Computed values

Calculations on TiGeO4 (Pnc2) with PBE yield a ΔE_mix vs. Pbcn GeO2 and Pbcn TiO2 of 8.473 meV per atom.